Computed values

GGA-PBE run on tungsten telluride, neutral antisite Te on the W sublattice in a sheet, supercell of 36 atoms finished: calculated largest gap near EF = 0.212 eV, calculated gap between the highest occupied and lowest unoccupied levels = 0.086 eV
PET-OMat-S (machine-learned potential) run on 1T-tantalum(IV) sulfide (remark: doubtful: it includes the strain energy of another functional's geometry) finished: heat of formation = -1.02 eV per atom; vs experiment: TaS2 (phase not stated): formation enthalpy = -1.223 eV/atom (298.15 K)
GGA-PBEsol run on WMoC in I-4m2, P substituting for C (next to 2 Mo and 4 W), 1 in 10 finished: substitutional energy = 2.15 eV
HSE run on rhombohedral B2NP (11-20) surface in R3m, No. 160, 5.8 Å thin film finished: conduction band minimum below the vacuum level = 3.85 eV
optB88-vdW run on rhombohedral silver indium telluride (11-20) surface in R-3m, No. 166, 8.4 Å thin film finished: DOS within ~0.2 eV of EF = 0.332 states/eV per atom
GGA-PBEsol run on Zr3Al, (111) slab, ≈8 Å thick, Al → Cd substitution at the outermost Al sites finished: DOS within ~0.2 eV of EF = 1.452 states/eV per atom
PET-MAD-S 1.6 (machine-learned potential) run on B4 magnesium selenide finished: volume = 26.4 A^3/atom
HSE run on monoclinic In2GaAlN4 in Pm, No. 6, neutral Al vacancy, supercell of 32 atoms (remark: doubtful) finished: calculated largest gap near EF = 0.528 eV